DFT results

r2SCAN meta-GGA run on Ir2HfAl (P4/mmm) finished: permittivity at 633 nm (ε1) = 7.2, permittivity at 633 nm (ε2) = 13
r²SCAN+rVV10 run on Ce1 Ni1 Rb1 S3 (Cmcm, orthorhombic) finished: elastic constant (C11) = 99.0 GPa, elastic constant (C12) = 20.3 GPa, elastic constant (C13) = 9.5 GPa, elastic constant (C22) = 37.5 GPa, elastic constant (C23) = 17.3 GPa, elastic constant (C33) = 118 GPa
r2SCAN meta-GGA run on Y2P4O13 (C2221) finished: field gradient Vzz (Y) = -4.51 ×10²¹ V/m², field gradient's asymmetry (Y) = 0.79
r²SCAN+rVV10 run on As2 Ba4 P1 (I-42d, tetragonal) finished: log moment slope with log volume = 1.21, hydrostatic bulk modulus = 35.5 GPa